Computed values

wet hydrolysis step breaking the Si–C bond of SiF3–C6H5, a low-k film cluster model with or without prior plasma exposure, associative mechanism, in pure water, 3 extra water molecules treated explicitly; B3LYP-D4/C-PCM (remark: this method missed its lab check); rise in G at 25 °C evaluated between the same two points as the ωB97M-V barrier 115.4 kJ/mol
aqueous cleavage of the Si-Cl bond of Si(SiH3)3-Cl (a cluster model of silicon after a halogen's etch) by HO2⁻ (keeping its O-O bond), extra explicit waters: 3, etchant: 1 M, mechanism: associative; B3LYP-D4/C-PCM (remark: this method missed its lab check; rough, as its top isn't a saddle); rise in G at 25 °C evaluated between the same two points as the ωB97M-V barrier 25.2 kJ/mol